DFT results

r²SCAN run on C2 Nb2 Ta1 (R-3m) (remark: with spin-orbit coupling) finished: energy relative to competing phases = 37 meV per atom
r2SCAN+rVV10 run on Bi2 Ca2 S1 Sr2 (I4/mmm) finished: atomic volume = 33.5 Å^3/atom